DFT results

Crystal & Space group & Case & Functional & Result \\
\hline
Zr3TiIn3Se8 & R-3m, #166 & - & r2SCAN & DOS near E_F (about ±0.4 eV) 0.516 states/eV per atom \\
ScInZnSe3 & Cmcm, #63 & - & HSE06 & cell parameter a 3.948 Å; lattice parameter b 14.65 Å; c-axis length 10.46 Å; ρ 5.075 g/cm³; average nearest-neighbor distance ⟨d_NN⟩ 2.642 Å; minimum nearest-neighbour distance 2.427 Å \\
(110) rock-salt GaTe surface & Fm-3m, #225 & t_film = 6.1 Å & LDA & DOS near E_F (about ±0.2 eV) 0.516 states/eV per atom \\
K2Cd2F2BrCl3 & Pm & - & HSE06 & ΔH_mix relative to KCdFCl2 (P21/m) and KCdFBr2 (P21/m) 2.937 meV per atom \\
TaC & P63/mmc, #194 & substitutional Mo on the Ta site, substitution level 1/18 & rev-vdW-DF2 & DOS near E_F (about ±0.4 eV) 0.407 states/eV per atom \\
Li2CaGe & Fm-3m, #225 & neutral Li self-interstitial, 64-atom simulation cell & HSE06 & theoretical E_LUMO − E_HOMO 0.000 eV \\
Ag2Sn3Se8 & C2/m & (110) surface, 13.0 Å film & HISS & theoretical minimum direct band gap 1.630 eV \\
CrZn6 & I4/mmm, #139 & - & vdW-DF-cx & DOS near E_F (about ±0.4 eV) 0.445 states/eV per atom; highest spin moment of any atom 1.476 Bohr magnetons \\
CrNi14Cu & P4/mmm & - & PBEsol & cell parameter a 4.915 Å; c-axis length 6.922 Å \\
PtAu3 & Pmm2, #25 & substitutional Pd on the Au site (site 1 of 3), substitution level 1/24 & PBEsol & substitutional energy -0.26 eV \\
HfZrSSe3 & P2/m, #10 & - & r2SCAN+D3(BJ) & cell parameter a 6.471 Å; lattice parameter b 3.738 Å; c-axis length 12.26 Å \\
YHf5N6 & C2/m, #12 & neutral Hf vacancy (site 2 of 3), 36-atom simulation cell & r2SCAN+D3(BJ) & DOS near E_F (about ±0.4 eV) 0.220 states/eV per atom \\
CsKLaBiSe4 & P2/m, #10 & - & PBEsol & G_VRH 18.27 GPa; modulus of elasticity (Hill average) 46.64 GPa; maximum zone-centre phonon frequency ω_max of the modelled cell 165.4 cm-1; ΔH_mix relative to Cs2LaBiSe4 (P2/m) and K2LaBiSe4 (P2/m) 19.34 meV per atom; ν (Hill average) 0.277; aggregate compressional wave velocity V_P 3.344 km s⁻¹ \\
Ca3Cu2 & P4/mbm, #127 & substitutional Zn on the Cu site, substitution level 1/12 & r2SCAN & DOS near E_F (about ±0.4 eV) 0.646 states/eV per atom \\
NdSbTe & P4/nmm, #129 & - & PBEsol & cell volume per atom 28.4 Å3/atom \\
SrCuCrAs2 & I-4m2, #119 & substitutional Ba on the Sr site, substitution level 1/5 & PBEsol & DOS near E_F (about ±0.4 eV) 0.473 states/eV per atom; spin polarisation near the Fermi level 72.89 %; total spin magnetic moment of the cell 14.85 Bohr magnetons; highest spin moment of any atom 2.761 Bohr magnetons \\